DFT results

crystal, space group, case, method, remark, result, experimental value
Mg2IrCuO6, R3, -, PET-OMat-S (machine-learned potential), -, bulk modulus B0 140 GPa, -
Fe4TiMg, F-43m, "ε_[111] = +1%, uniaxial", GGA-PBEsol, doubtful, "elastic strain energy 0.929 meV atom⁻¹; uniaxial stress (+ tensile, − compressive) 2.532 GPa", -
Ti5VTa4, P4/mmm, -, GGA-PBEsol, -, formation energy 0.11 eV/atom, -
Cu3MoTi4, P4/mmm, "ε_[100] = -2.4%, uniaxial", EAM (force field), -, "elastic strain energy 1.887 meV atom⁻¹; uniaxial stress (+ tensile, − compressive) -1.652 GPa", -
Cr5CuSe8, F-43m, "(001) biaxial strain, ε = -2.4%", GGA-PBEsol, -, magnetic moment per atom 1.07 Bohr magnetons per atom, -
AlGa3P4, P3m1, -, PET-MAD-S 1.6 (machine-learned potential), -, formation energy -0.57 eV/atom, -
CS14, R-3m, 8 GPa, HSE06+D3, -, unit-cell parameter a 9.704 Å; c lattice constant 10.57 Å; mass density 2.662 g/cm³; ⟨dNN⟩ 1.921 Å; smallest first-neighbour distance of sulfur 1.537 Å; longest S–X distance (X = first-shell neighbor) 2.017 Å, "CS14 (rhombohedral, R-3m) at ambient pressure: a = 10.668, c = 11.551 Å (single crystal, X-ray diffraction)"
FeRh2Al3, P4/mmm, -, SCAN, -, theoretical bandgap 0.00 eV, -
Hg2Cd2SeTe3, R-3m, -, PET-MAD-S 1.6 (machine-learned potential), without LO-TO splitting, maximum zone-center phonon frequency (no LO-TO splitting) 122 1/cm, -
CaSnAs2O8, C2/m, -, SCAN, doubtful: it includes the strain energy of another functional's geometry, formation energy -1.93 eV/atom, -
TiSrH4, R-3m, -, HSE, -, C33 184.8 GPa; C44 53.72 GPa; ν_VRH 0.250; isotropic aggregate VP 6.008 km/s; aggregate shear-wave velocity VS 3.469 km/s; Debye temperature derived from elastic moduli 522.7 K, -
BaSCl, C2/m, -, DD-RSH-CAM, -, theoretical bandgap 4.29 eV, -
Rb2TiWN4, I-4, -, MACE-MPA-0 (machine-learned potential), doubtful: the cell is unstable against strain in DFT, bulk modulus B0 55 GPa, -
TaNb2SiGe5, C2, -, HSE, -, mean atomic volume 15.7 Å³/atom, -
tungsten hemiboride, I4/mcm, strained +1.8% in shear between [001] and [100], r²SCAN+SOC, -, DOS within ~0.2 eV of EF 0.513 states/eV per atom, -
Ba2Ir2Al7Tl, P2/m, -, r²SCAN, -, mass density 6.483 g/cm³; ⟨dNN⟩ 2.700 Å; unit-cell parameter a 7.885 Å; b 4.140 Å; c lattice constant 8.309 Å; conventional unit-cell parameter β 96.37 deg, -
Ca6Ga2O, Fm-3m, -, r²SCAN+D3(BJ)-ATM, -, mean atomic volume 25.2 Å³/atom, -
zinc antimonate, C2/m, 15 GPa, r²SCAN, doubtful, direction-averaged hole mass mh (harmonic mean) 1.214 m0, -
NiPt, Pmmn, "ε_[001] = +2%, uniaxial", optPBE-vdW, -, "element-resolved orbital moment for the most magnetic element 0.029 Bohr magnetons; elastic strain energy 2.667 meV atom⁻¹; uniaxial stress (+ tensile, − compressive) 2.634 GPa", -
CoAl2, Fm-3m, -, LDA, -, formation energy -0.35 eV/atom, -
NbSiC2, P3m1, -, TPSS, -, theoretical bandgap 0.00 eV, -
C12H12Br2Cl2AuN2, P-1, -, r²SCAN+D3(BJ), -, longest Cl–X distance (X = first-shell neighbor) 1.721 Å, -
Al2SeS, Cm, -, HSE06+D3, -, theoretical minimum vertical band gap 3.208 eV; shear modulus (VRH average) 11.69 GPa; Young's modulus (Voigt–Reuss–Hill average) 29.06 GPa; ν_VRH 0.243, -
C4H2N2O4, P21/c, 1.5 GPa, HSE06+D3(BJ), -, theoretical minimum vertical band gap 3.767 eV, -
lead monosulfide, Pm-3m, 1.5 GPa, HSE, -, theoretical bandgap 0.00 eV, PbS (Fm-3m) at ambient pressure: band gap = 0.41 eV (direct)
AsVO4, I41/a, -, SCAN, -, mean atomic volume 10.7 Å³/atom, -
In2GeS, Pmn21, -, GGA-PBEsol, -, ΔE vs. I-42d order 33.31 meV atom⁻¹, -
Ni2Co3Ba, P6/mmm, in the BaRh3Ni2 lattice, HSE, -, magnetic moment per atom 1.13 Bohr magnetons per atom, -
Ga5NiCoLa, C2/c, -, HSE, -, theoretical bandgap 0.00 eV, -
Sc4InN5, I4/m, "(001) biaxial strain, ε = -0.75%", PBE0, -, theoretical minimum vertical band gap 3.193 eV, -
AgInTeSe, P2/m, in the YAgTeSe lattice, r²SCAN, -, DOS within ~0.2 eV of EF 0.073 states/eV per atom, -
tetragonal trinickel phosphide, -, "ε_[001] = +1.2%, uniaxial", LDA, -, theoretical bandgap 0.00 eV, "unstrained Ni3P (I-4): band gap = 0 eV (a metal, no gap)"